Computed values

In2O3 in the amorphous state, O atom (bonded to 3 In; 3.14 Å from the defect) at interstitial H (charge -1; as a hydroxyl; nearest metals In at 2.7 Å, In at 2.9 Å, In at 2.9 Å, In at 3.0 Å and In at 3.2 Å)
functional: r²SCAN
remark: such values missed their lab check; a learned potential made the glass; the structure isn't a minimum in HSE06; it may ionize in a larger cell; metals trap two of the electrons, and in HSE06 such forms are almost never as stable as charge +1; includes a lasting rearrangement of the glass
¹⁷O quadrupolar coupling constant C_Q: 4.10 MHz
quadrupolar asymmetry: 0.16